Computed values

When the band of the bend of GeH bonded to three Si (2 modes per cell) at the reacting site after the step SiH2Cl2(g) → SiHCl2* + H* (at neighbouring atoms of two dimers in one row (bare Ge and bare Ge)) on bare Si(001) slab with the (2×1) reconstruction (supercell cross-section 2.4 nm²) is calculated with GGA-PBEsol (remark: not checked against measurements; the product may have lower forms), the infrared intensity I_⊥ (per cell, field perpendicular to the surface plane) is 0.0 km/mol. We ran r2SCAN+rVV10 on the band of the bend of OH bonded to Hf (mixed with the torsion of OH bonded to Si; one mode per cell) at the reacting site after the step O-HfCl3* + H2O → O-HfCl2(OH)* + HCl (earlier: HfCl4 binds at O-H and loses Cl as HCl) on (101)-oriented alpha-cristobalite SiO2 with 4.9 Q3 Si-OH surface sites per nm² (supercell cross-section 1.6 nm²) (remark: not checked against measurements; the product may have lower forms) and found that its infrared intensity I_⊥ (per cell, field perpendicular to the surface plane) is 20 km/mol.